DFT results

We ran rev-vdW-DF2 on the reaction AlH(CH3)2I(a) + Cu(a) → AlH(CH3)I(a) + Cu(CH3)(a) on Al/Cu-terminated (001) η2-CuAl (axis setting b < c < a) and found that its Al-C distance in the transition state (breaking bond) is 2.75 Å, its C-Cu distance in the transition state (forming bond) is 3.12 Å, its magnitude of the transition state's imaginary frequency (rigid slab) is 62 cm-1, its net Bader charge on the adsorbate in the transition state is -1.02 e and its zero-point correction to the forward barrier is -0.02 eV.